Simulation summary

orthorhombic Ti₄GaN₂(023) surface (Cmcm)
functional: r²SCAN
surface energy γ: 2.12 J m⁻²

cubic Laves phase ZrIr₂
functional: r²SCAN
mass density: 15.69 g/cm^3
decomposition energy (negative if stable): 117 meV per atom
cohesive energy of the solid: 7.39 eV per atom
density of states at the Fermi energy: 0.88 per eV per atom

orthorhombic Cd(NO₃)(OH)·H₂O (Pbca)
functional: r²SCAN+rVV10
mass density: 3.46 g/cm^3
decomposition energy (negative if stable): -8 meV per atom
cohesive energy of the solid: 3.66 eV per atom

monoclinic Ca₂Ge₂As₃P (C2)
functional: HSE06
net spin moment: 0.00 μ_B/atom

trigonal BaZrTeO₆ (P3̄1c)
functional: the study of doping limits (r²SCAN, against HSE06's band edges)
n-type Fermi-level limit below EC: 1.03 eV
p-type pinning energy relative to the VBM: 2.22 eV

Bi4CdTe7 (P-3m1)
functional: HSE06+D3
volume: 31.4 A^3/atom

monoclinic Cu₂GeTe₃ (Cc)
functional: HSE06
calculated band-gap energy: 0.19 eV

orthorhombic Na₃AlP₂ (Ibam)
functional: HSE06
calculated band-gap energy: 2.21 eV

monoclinic SiCCl₃F₃ (P2₁/c)
functional: HSE06
calculated lowest direct bandgap: 6.52 eV
mass density: 1.36 g/cm^3
decomposition energy (negative if stable): 190 meV per atom

monoclinic InSbS₄ (P2/m)
functional: r²SCAN+rVV10
elastic shear modulus: 21 GPa
tensile modulus: 53 GPa

rock salt YAs (Fm3̄m)
functional: r²SCAN
net spin moment: 0.00 μ_B/atom

tetragonal Sr₄Ca₁₁MgO₁₆ (I4/mmm)
functional: r²SCAN0
net spin moment: 0.00 μ_B/atom